Task: estimate the optB88-vdW result for TiSnSSe3 in Cm (remark: doubtful: it includes the strain energy of another functional's geometry).
Answer: E_f -0.79 eV per atom

Task: estimate the DFT (PBEsol) result for AlGa6N7 in I-4m2.
Answer: Hill-averaged shear modulus G_H 107.3 GPa, isotropic Young's modulus in the Voigt–Reuss–Hill (VRH) scheme 270.9 GPa, C11 366.5 GPa and C12 56.20 GPa